DFT results

When the reaction Ru(chd)* + O* → Ru* + cyclo[CH(O)CH2CH2CHCHCH]* on Ru(0001) (chd: 1,3-cyclohexadiene) is calculated with RPBE//rev-vdW-DF2, the E_a relative to separately adsorbed reactants is 2.83 eV.
We ran r²SCAN+rVV10//rev-vdW-DF2 on the reaction CH3C(C)CH2* + O* → CH3C(C)CH* + OH* on Mo(110) (remark: the same calculation in rev-vdW-DF2 missed its lab check) and found that its E_a relative to separately adsorbed reactants is 1.30 eV.